{"formula": "orthorhombic GeSi3O8", "sg": "Cmmm, No. 65", "case": "+1.6% equibiaxial strain in (001)", "xc": "PET-OMAD-S (machine-learned potential)", "volume [Å³/atom]": 8.4}
{"formula": "monoclinic CuCrHfSe4", "sg": "P2/m, No. 10", "xc": "PET-OMat-S (machine-learned potential)", "bulk modulus [GPa]": 54}
{"formula": "orthorhombic CrZrO3", "sg": "Pnma, No. 62", "xc": "HSEsol", "remark": "not the ground state", "magnetic moment [μB/atom]": 0.80}
{"formula": "trigonal Mg3Si2GeP6", "sg": "P31m, No. 157", "xc": "DFT (r2SCAN)", "formation energy [eV/atom]": -0.29}